Compound & Case & Theory & Shortest bond from adsorbate Ru to surface Al [Å] & Shortest bond from adsorbate Ru to surface Ru [Å] & Shortest bond from adsorbate C to surface Al [Å] & Longest Ru-C bond length within the adsorbate [Å] & Longest C-C bond length within the adsorbate [Å] & C-O bond length within the adsorbate [Å] \\
\hline
Ru(dmbd)(CO) adsorbed on Al-terminated RuAl(100) & dmbd: 2,3-dimethylbutadiene & rev-vdW-DF2 & 2.56 & 3.00 & 2.34 & 2.33 & 1.50 & 1.18 \\